Compound & Symmetry & Theory & Result \\
\hline
cotunnite (lead chloride) & - & r²SCAN+rVV10 & electron effective mass along [010] 0.65 m₀; electron effective mass m$_{e}$* along the a direction 0.68 m₀; c-axis electron effective mass 1.0 m₀ \\
RaSr$_{2}$F$_{6}$ & I4/mmm, tetragonal & r²SCAN & m$_{e}$* (∥ ab) 0.51 m₀; c-axis electron effective mass 0.89 m₀ \\
calcium carbide-III & - & r²SCAN & electron mass 31° off the a-axis 0.39 m₀; electron effective mass at 31° from c* 0.61 m₀; electron effective mass along [010] 0.64 m₀ \\
Bi(BF$_{4}$)$_{3}$ & P6$_{3}$/m, hexagonal & r²SCAN & m$_{e}$* (∥ ab) 5.5 m₀; c-axis electron effective mass 1.2 m₀ \\
Cs$_{2}$Cu$_{2}$F$_{7}$ & C2/m, monoclinic & r²SCAN & electron effective mass along [010] 20 m₀; effective mass of conduction electrons along a direction inclined 2° to the reciprocal lattice vector a* 23 m₀ \\
CdPuO$_{4}$ & Cmmm, orthorhombic & r²SCAN & c-axis electron effective mass 1.2 m₀ \\
NbOICl$_{2}$ & C2, monoclinic & r²SCAN+rVV10 & electron effective mass at 20° from c* 4.0 m₀; electron effective mass along [010] 9.4 m₀; electron mass 20° off the a-axis 13 m₀ \\
YAuSnSeS2 & Cmcm & r²SCAN+rVV10 & electron effective mass along [010] 0.21 m₀; electron effective mass m$_{e}$* along the a direction 0.33 m₀; c-axis electron effective mass 1.9 m₀ \\